DFT results

the reactant complex of the gas-phase insertion GeH4 + GeH2 → GeH3GeH3, singlet | ωB97X-D3(BJ) | germanium–hydrogen distance for the bond that the reaction cleaves 1.61 angstrom | Mayer bond order of the Ge–H bond broken in the reaction 0.64 | interatomic distance for the Ge-Ge bond made in the reaction 2.97 angstrom | MBO(Ge–Ge) for the bond made in the reaction 0.33 | germanium–hydrogen distance for the bond that the reaction forms 1.82 angstrom | Ge–H Mayer BO (bond made in the reaction) 0.32